When GdBi3O4Cl4 in No. 99 (temperature: 300) is calculated with Boltzmann equation in r2SCAN+U+rVV10, the mean phonon linewidth normalized by frequency (Γ/ω) at T = 300 K in r2SCAN+U with dispersion corrections is 2.4 % and the relative contribution of phonon coherences to the lattice thermal conductivity at 300 K (BTE, r2SCAN+U) is 7.88 %.

We ran Boltzmann equation in r2SCAN+U+rVV10 on NaCu(SO4)F in No. 15 and found that its mean phonon linewidth normalized by frequency (Γ/ω) at T = 300 K in r2SCAN+U with dispersion corrections is 11.5 %.